When one chlorine atom on suspended defect-free monolayer 1H-WSe₂ (at the point of landing) is calculated with r²SCAN+rVV10, the out-of-plane distance from the sheet's midplane is 4.14 angstrom, the QTAIM charge of Cl is -0.41 e, the m_Cl within the PAW augmentation sphere is 0.38 μB, the closest Cl···Se contact distance between guest and sheet is 2.58 angstrom, the largest sheet-atom displacement is 0.06 angstrom and the total magnetic moment is 1 μB.

We ran r²SCAN+rVV10 on single Pb atom on suspended h-BN monolayer with a tetravacancy centred on one N whose 6 edge atoms are substituted by O (at the first-order saddle point of the penetration path) and found that its out-of-plane distance from the centre plane of the sheet is 0.83 angstrom, its QTAIM charge of Pb is 0.14 e, its Hirshfeld moment on Pb is 0.07 μB, its net spin moment is 0.0 μB, its r_min(Pb–O) is 2.68 angstrom and its r_min(Pb–B) is 3.02 angstrom.

We ran r²SCAN+rVV10 on Cd adatom on free-standing 1H-MoTe₂ monolayer with a Mo monovacancy (at the site where it adsorbs) (remark: this method missed its lab check) and found that its out-of-plane distance from the centre plane of the sheet is 4.04 angstrom.

When a single S atom on free-standing monolayer 1H-WSe₂ with two Se vacancies, one per face, as close together as possible (at the TS for diffusion through the layer) is calculated with r²SCAN+rVV10 (remark: bonds of the sheet break open), the out-of-plane distance from the sheet's midplane is 0.00 angstrom, the QTAIM charge of S is -0.90 e, the m_S within the PAW augmentation sphere is 0.10 μB, the closest S···W contact distance between guest and sheet is 2.25 angstrom, the largest sheet-atom displacement is 0.64 angstrom and the energy cost of deforming the sheet is 3.81 eV.

We ran r²SCAN+rVV10 on one Mg atom on suspended single-layer 1H-MoTe₂ with two vertically aligned Te vacancies, one per face (at the first-order saddle point of the penetration path) and found that its out-of-plane distance from the centre plane of the sheet is 1.44 angstrom, its QTAIM charge of Mg is 1.45 e, its Hirshfeld moment on Mg is 0.06 μB, its net spin moment is 2 μB, its r_min(Mg–Mo) is 2.82 angstrom and its ΔE_def(sheet) is 2.15 eV.